{"compound": "Pd(AsF6)2", "space_group": "P-1, No. 2", "method": "r2SCAN+rVV10", "max. atomic moment [μB]": 1.47, "magnetic polarization J [T]": 0.00, "ferromagnetic stabilization energy relative to the lowest competing magnetic order [meV per magnetic atom]": -1}